Computed values

Co(iPr-dad) adsorbed on Co/Si-terminated CoSi(100), iPr-dad: 1,4-diisopropyl-1,4-diazabutadiene; rev-vdW-DF2; shortest bond from adsorbate Co to surface Si: 2.20 Å; shortest bond from adsorbate Co to surface Co: 2.47 Å; shortest bond from adsorbate N to surface Co: 1.98 Å; shortest bond from adsorbate N to surface Si: 1.81 Å; longest C-C bond length within the adsorbate: 1.53 Å; Co-N bond length within the adsorbate: 2.06 Å
Co(Me-amd)2 adsorbed on Si-terminated CoSi2(111), Me-amd: N,N'-dimethylacetamidinate; rev-vdW-DF2; shortest bond from adsorbate Co to surface Si: 2.19 Å; shortest bond from adsorbate Co to surface Co: 2.57 Å; shortest bond from adsorbate N to surface Si: 1.83 Å; longest C-N bond length within the adsorbate: 1.46 Å; C-C bond length within the adsorbate: 1.50 Å; longest Co-N bond length within the adsorbate: 2.01 Å